First-principles data

Within r2SCAN+rVV10, Li$_2$Pb$_2$S$_3$ [C2/m] is found to have a formation energy per atom of -1.0 eV per atom. NbNi$_4$ [I4/m] was studied in HSE06, where its formation energy per atom equals -0.1 eV per atom. Within HSE06, Si2CGe [P-4m2] (remark: doubtful: it includes the strain energy of another functional's geometry) is found to have a formation energy per atom of 0.3 eV per atom. TaNiAl$_2$ [P4/mmm] was studied in mBEEF, where its formation energy per atom equals -0.5 eV per atom. Pd$_3$ZnO$_6$ [Cmmm] was studied in r2SCAN+rVV10, where its formation energy per atom equals -0.8 eV per atom. PbAt$_2$ [P6$_3$mc] was studied in LDA+SOC (remark: doubtful: it includes the strain energy of another functional's geometry), where its formation energy per atom equals -0.3 eV per atom. Within PET-OMat-S (machine-learned potential), In$_2$Ga$_4$N$_4$SbAs [C2] is found to have a formation energy per atom of -0.1 eV per atom. Within BEEF-vdW, Mn2Co3Tl [Cmmm] is found to have a formation energy per atom of 0.3 eV per atom.